Computed values

Within hybrid DFT (HSE06), C on N's site next to a vacancy of B in BN (space group F-43m) (charge 0, spin 1, about C3v symmetry, nucleus: B with 4 N at 1.56 Å, 2.89 Å from the atom with the most spin, mean of 3 alike) is found to have an e²qQ/h for ¹¹B of 0.01 MHz, a net unpaired spin inside the atomic Voronoi polyhedron of -0.002 electrons and a p-orbital spin population in the atom's PAW sphere of -0.001 electrons.